Computed values

At the r²SCAN level, the (10-11) surface of Ba4Ta2O9 (space group P321) shows a surface energy of 0.74 J/m^2.
According to strained cells' stresses (r²SCAN+rVV10), Mg2HgZnSe4 (space group I-42m) has a longitudinal modulus C_L as entered in AMSET of 79 GPa.
According to r²SCAN, orthorhombic CaSb3O7 (space group Pnma) has a charge-current spin polarization P_j (majority spin positive) of 0.00 %, a smallest principal plasma frequency of 0.64 eV, an intraband plasma frequency maximised over crystal directions of 2.06 eV, a ρλ figure of merit of 54.8 10⁻¹⁶ Ω m², a resistivity × electron MFP, best axis of 28.2 10⁻¹⁶ Ω m² and a (ρλ)_max (worst axis) of 255.6 10⁻¹⁶ Ω m².
According to r²SCAN+rVV10, the (001) surface of Cu2CdSiSeS3 (space group Cm) (remark: may be polar) has a surface energy of 1.16 J/m^2.